{"formula": "ordered MgS0.25Se0.75 (11-20) surface", "sg": "P-6m2", "case": "6.7 Å slab", "xc": "DFT-r2SCAN", "⟨dNN⟩ [Å]": 2.515, "separation of the film's two opposite outermost atomic planes [Å]": 4.752, "smallest interatomic separation [Å]": 2.432}
{"formula": "N3Nb2Ta (010) surface", "sg": "Amm2", "case": "4.4 Å slab", "xc": "DFT-PBEsol", "⟨dNN⟩ [Å]": 2.100, "separation of the film's two opposite outermost atomic planes [Å]": 2.763, "smallest interatomic separation [Å]": 2.051}
{"formula": "CdZnO2", "sg": "P3m1", "case": "(11-20) surface, 6.7 Å film", "xc": "DFT-PBEsol", "⟨dNN⟩ [Å]": 1.960, "separation of the film's two opposite outermost atomic planes [Å]": 5.408, "smallest interatomic separation [Å]": 1.860}
{"formula": "PtCuAl2", "sg": "P21", "case": "(001) surface, 14.5 Å film", "xc": "DFT-PBEsol", "⟨dNN⟩ [Å]": 2.513, "separation of the film's two opposite outermost atomic planes [Å]": 12.91, "smallest interatomic separation [Å]": 2.455}
{"formula": "Co", "case": "(111)-oriented film, approx. thickness 8 Å, Fe instead of the outermost Co", "xc": "DFT-PBEsol", "⟨dNN⟩ [Å]": 2.439, "vertical distance between the top and bottom atoms [Å]": 6.099, "shortest interatomic distance between a substituted site and the remainder of the film [Å]": 2.501}
{"formula": "ZnCl2", "sg": "P42/nmc", "case": "sheet, 3 layers", "xc": "PBE+D3(BJ)", "⟨dNN⟩ [Å]": 2.288, "vertical distance between the top and bottom atoms [Å]": 13.63, "average spacing between adjacent layers [Å]": 5.430}
{"formula": "BiSe2Tl (11-20) surface", "sg": "R-3m", "case": "4.3 Å slab", "xc": "DFT-PBE", "⟨dNN⟩ [Å]": 2.820, "separation of the film's two opposite outermost atomic planes [Å]": 2.425, "smallest interatomic separation [Å]": 2.694}
{"formula": "AlAs3Ga3Sb (11-20) surface", "sg": "P3m1", "case": "8.3 Å slab", "xc": "DFT-PBE", "⟨dNN⟩ [Å]": 2.490, "separation of the film's two opposite outermost atomic planes [Å]": 7.248, "smallest interatomic separation [Å]": 2.442}
{"formula": "B4N3P", "case": "freestanding sheet", "xc": "DFT-PBE", "⟨dNN⟩ [Å]": 1.518, "vertical distance between the top and bottom atoms [Å]": 0.000, "cell parameter a [Å]": 5.405, "mean N–neighbor distance (3 nearest neighbors) [Å]": 1.504, "mean P–neighbor distance (3 nearest neighbors) [Å]": 1.745}
{"formula": "TiW2 (100) surface", "sg": "C2/m", "case": "7.8 Å slab", "xc": "DFT-PBE", "⟨dNN⟩ [Å]": 2.650, "separation of the film's two opposite outermost atomic planes [Å]": 6.536, "smallest interatomic separation [Å]": 2.510}
{"formula": "Sr2PdZnSi6", "sg": "Cm", "case": "(010) surface, 4.4 Å film", "xc": "DFT-PBE", "⟨dNN⟩ [Å]": 2.605, "separation of the film's two opposite outermost atomic planes [Å]": 2.569, "smallest interatomic separation [Å]": 2.431}
{"formula": "Ge6S3Se5Sn2", "sg": "Pm", "case": "freestanding sheet, 1 layer thick", "xc": "rev-vdW-DF2", "⟨dNN⟩ [Å]": 2.533, "vertical distance between the top and bottom atoms [Å]": 8.264, "cell parameter a [Å]": 3.930, "b-axis lattice constant [Å]": 8.632}
{"formula": "ordered Ba0.5Sr0.5O (110) surface", "sg": "P4/mmm", "case": "10.7 Å slab", "xc": "DFT-PBEsol", "⟨dNN⟩ [Å]": 2.531, "separation of the film's two opposite outermost atomic planes [Å]": 8.262, "smallest interatomic separation [Å]": 2.409}
{"formula": "Pt2S3Se5Sn2", "sg": "Pm", "case": "freestanding sheet, 1 layer thick", "xc": "rVV10", "⟨dNN⟩ [Å]": 2.541, "vertical distance between the top and bottom atoms [Å]": 3.341, "cell parameter a [Å]": 3.772, "b-axis lattice constant [Å]": 12.96}
{"formula": "ordered Mg0.6Zn0.4O (001) surface", "sg": "Immm", "case": "7.5 Å slab", "xc": "DFT-PBEsol", "⟨dNN⟩ [Å]": 2.048, "separation of the film's two opposite outermost atomic planes [Å]": 5.991, "smallest interatomic separation [Å]": 2.005}
{"formula": "BP", "case": "(110)-oriented film, approx. thickness 11 Å, As instead of the outermost P", "xc": "DFT-PBE", "⟨dNN⟩ [Å]": 1.947, "vertical distance between the top and bottom atoms [Å]": 10.27, "shortest interatomic distance between a substituted site and the remainder of the film [Å]": 2.001}
{"formula": "AuIn2Ni3 (100) surface", "sg": "I4mm", "case": "5.8 Å slab", "xc": "DFT-PBEsol", "⟨dNN⟩ [Å]": 2.484, "separation of the film's two opposite outermost atomic planes [Å]": 4.263, "smallest interatomic separation [Å]": 2.350}
{"formula": "tetragonal WO3", "sg": "P4/ncc", "case": "(100) surface, 7.9 Å film", "xc": "DFT-PBEsol", "⟨dNN⟩ [Å]": 1.784, "separation of the film's two opposite outermost atomic planes [Å]": 7.992, "smallest interatomic separation [Å]": 1.713}
{"formula": "Cd2Th (11-20) surface", "sg": "P6/mmm", "case": "12.6 Å slab", "xc": "DFT-r2SCAN", "⟨dNN⟩ [Å]": 3.066, "separation of the film's two opposite outermost atomic planes [Å]": 10.48, "smallest interatomic separation [Å]": 2.845}
{"formula": "rock-salt BaO", "sg": "Fm-3m", "case": "(110) surface, 6.0 Å film", "xc": "DFT-PBE", "⟨dNN⟩ [Å]": 2.701, "separation of the film's two opposite outermost atomic planes [Å]": 3.767, "smallest interatomic separation [Å]": 2.666}
{"formula": "ordered PtGe0.5Si0.5 (010) surface", "sg": "Pmc21", "case": "6.1 Å slab", "xc": "DFT-PBE", "⟨dNN⟩ [Å]": 2.383, "separation of the film's two opposite outermost atomic planes [Å]": 4.543, "smallest interatomic separation [Å]": 2.330}
{"formula": "O3PdSe", "sg": "P21/m", "case": "freestanding sheet, 1 layer thick", "xc": "rev-vdW-DF2", "⟨dNN⟩ [Å]": 1.800, "vertical distance between the top and bottom atoms [Å]": 4.060, "cell parameter a [Å]": 3.904, "b-axis lattice constant [Å]": 6.376}
{"formula": "YTaO4", "sg": "P2/c", "case": "(010) surface, 10.7 Å film", "xc": "DFT (LDA)", "⟨dNN⟩ [Å]": 1.937, "separation of the film's two opposite outermost atomic planes [Å]": 9.851, "smallest interatomic separation [Å]": 1.824}
{"formula": "RuVO4", "sg": "Cmmm", "case": "(100) surface, 13.0 Å film", "xc": "DFT-PBEsol", "⟨dNN⟩ [Å]": 1.884, "separation of the film's two opposite outermost atomic planes [Å]": 12.28, "smallest interatomic separation [Å]": 1.776}
{"formula": "Fe", "case": "(110)-oriented film, approx. thickness 10 Å, Co instead of the outermost Fe", "xc": "DFT-PBE", "⟨dNN⟩ [Å]": 2.421, "vertical distance between the top and bottom atoms [Å]": 8.023, "shortest interatomic distance between a substituted site and the remainder of the film [Å]": 2.414}
{"formula": "HfNbN2", "sg": "P-6m2", "case": "(11-20) surface, 4.6 Å film", "xc": "DFT-PBE", "⟨dNN⟩ [Å]": 2.045, "separation of the film's two opposite outermost atomic planes [Å]": 2.958, "smallest interatomic separation [Å]": 1.984}
{"formula": "AgBiS (010) surface", "sg": "Pnma", "case": "8.8 Å slab", "xc": "DFT-PBE", "⟨dNN⟩ [Å]": 2.496, "separation of the film's two opposite outermost atomic planes [Å]": 7.110, "smallest interatomic separation [Å]": 2.446}
{"formula": "B2 MgAg", "sg": "Pm-3m", "case": "(110) surface, 7.0 Å film", "xc": "DFT-PBEsol", "⟨dNN⟩ [Å]": 2.798, "separation of the film's two opposite outermost atomic planes [Å]": 4.750, "smallest interatomic separation [Å]": 2.749}
{"formula": "AlCuNi (11-20) surface", "sg": "P3m1", "case": "5.3 Å slab", "xc": "DFT-PBEsol", "⟨dNN⟩ [Å]": 2.382, "separation of the film's two opposite outermost atomic planes [Å]": 4.289, "smallest interatomic separation [Å]": 2.317}
{"formula": "BrCl2CsCu (100) surface", "sg": "Cmcm", "case": "7.2 Å slab", "xc": "DFT-PBEsol", "⟨dNN⟩ [Å]": 2.625, "separation of the film's two opposite outermost atomic planes [Å]": 6.715, "smallest interatomic separation [Å]": 2.281}
{"formula": "fluorite-type CoSi2 (111) surface", "case": "15.3 Å slab", "xc": "DFT (LDA)", "⟨dNN⟩ [Å]": 2.277, "separation of the film's two opposite outermost atomic planes [Å]": 13.54, "smallest interatomic separation [Å]": 2.258}
{"formula": "W", "sg": "Im-3m", "case": "(110) surface, 6.7 Å film", "xc": "DFT-PBEsol", "⟨dNN⟩ [Å]": 2.678, "separation of the film's two opposite outermost atomic planes [Å]": 4.328, "smallest interatomic separation [Å]": 2.678}